Sr$_2$GaNbO$_6$ [I4/m, #87] by N12 (remark: doubtful) → CBM effective mass 1.53 m_0
Ta$_2$VO$_6$ [P-31m, #162] by LDA+U → net magnetic moment μ 0.33 μ_B/atom